DD-PBE0 on HSE06 geometries predicts that an Al–Ta defect pair (Al_{Zr}–Ta_{Hf}) in ordered Hf0.5Zr0.5O2 (space group Pc) (polar orthorhombic phase, Hf and Zr in alternate (001) planes, charge +1, spin 1/2, about C1 symmetry, nucleus: Zr with 7 O at 2.04 to 2.48 Å, 2.48 Å from the atom with the most spin) (remark: hardly checked against measurements for such a metal; a lower, rearranged state exists; the isotropic part is numerically unsure by about 3 MHz; the isotropic part lacks core polarization) has an isotropic ⁹¹Zr hyperfine coupling a of 5.14 MHz.

DD-PBE0 on HSE06 geometries predicts that a Mg–Ta defect pair (Mg_{Zr}–Ta_{Zr}) in monoclinic zirconium dioxide (charge 0, spin 1/2, about C1 symmetry, nucleus: Zr with 7 O at 2.06 to 2.26 Å, 2.26 Å from the atom with the most spin) (remark: this charge is never the stable one; the isotropic part is numerically unsure by about 3 MHz; the isotropic part lacks core polarization) has an isotropic ⁹¹Zr hyperfine coupling a of 9.55 MHz.

DD-PBE0 on HSE06 geometries gives F on O's site next to a vacancy of O in ZrSiO4 (space group I41/amd) (charge 0, spin 1/2, about Cs symmetry, nucleus: Zr with 7 O at 2.08 to 2.29 Å and 1 F at 2.09 Å, 4.37 Å from the atom with the most spin) (remark: hardly checked against measurements for such a metal; this charge is never the stable one; much of the isotropic part may be the PAW potential's error; the isotropic part is numerically unsure by about 3 MHz; the orbital term is left out, and may be large; the isotropic part lacks core polarization) an isotropic ⁹¹Zr hyperfine coupling a of -9.95 MHz.

HSE06 hybrid DFT gives a S–Zr defect pair (S_{O}–Zr_{Si}) in α-quartz silicon dioxide (charge +1, spin 1/2, about C1 symmetry, nucleus: Zr with 5 O at 1.90 to 2.57 Å and 1 S at 2.75 Å, part of the defect, 2.75 Å from the atom with the most spin) (remark: the isotropic part is numerically unsure by about 3 MHz; the isotropic part lacks core polarization) an isotropic ⁹¹Zr hyperfine coupling a of 11.2 MHz.